Simulation summary

HSE06 predicts that the (010) surface plane of monoclinic HgIn₂PbCl₄ (#12) (4.3-Å-thick slab) has a calculated E_g (direct) of 3.625 eV.
HSE06 predicts that the (100) surface plane of tetragonal Zr₃Al₂ (#136) (11.4-Å-thick slab) has a calculated bandgap of 0.0 eV. In experiments on bulk Zr3Al2 (P42/mnm), the band gap is 0 eV (metallic, no gap).
HSE06 gives a neutral Nb vacancy in Nb4Pt5Ge5 (P1) (28-atom cell) a calculated widest DOS gap near the Fermi level E_F of 0.391 eV and a calculated E_LUMO − E_HOMO of 0.000 eV.
r2SCAN+D3(BJ) gives trigonal Ta₂WMoS₈ (#156) a lattice parameter a of 3.245 Å and a lattice constant c of 24.58 Å.
PBEsol predicts that the (010) surface plane of monoclinic Pb₅CdS₆ (#12) (12.3-Å-thick slab) has an electron affinity (EA) of 3.5 eV.
r2SCAN+rVV10 gives the (111) surface of La2NiGa6 (Fm-3m) (15.3 Å film) a calculated bandgap of 0.0 eV.
LDA predicts that orthorhombic PdPtS₄ (#43) (remark: doubtful: it includes the strain energy of another functional's geometry) has an E_mix (ref. PtS₂ and PdS₂, both Pnnm) of 19.32 meV per atom.
r²SCAN predicts that an iron-for-cobalt substitution in trigonal Co₂AlSi₂ (#164) (1/18 substitution) has an energy of substitution of 0.9 eV.
r²SCAN gives a neutral Sc-on-Ga antisite in Sc2CuGa2 (P4/mbm) (30-atom cell) a DOS near E_F (about ±0.4 eV) of 0.573 states/eV per atom.
r²SCAN predicts that a nickel-for-manganese substitution (3-fold site) in orthorhombic Mn₆B₂Si (#71) (1/24 substitution) has a DOS near E_F (about ±0.4 eV) of 0.755 states/eV per atom, a degree of spin polarisation around E_F of 12.52 % and a largest on-site spin moment of 2.204 μB.
PET-OMat-S+D3(BJ) (machine-learned potential) predicts that a neutral titanium vacancy in tetragonal Cs₂TiBr₅I (#107) (36-site supercell, all Δμ = 0 relative to the elemental phases) has an E_form of 5.8 eV.
HSE06 gives a nitrogen-for-oxygen substitution (next to 2 Ge) in tetragonal Ba₂CuGe₂O₇ (#113) (1/28 substitution) a calculated E_LUMO − E_HOMO of 1.714 eV, a total magnetization of the cell of 5 μB and a largest on-site spin moment of 0.778 μB.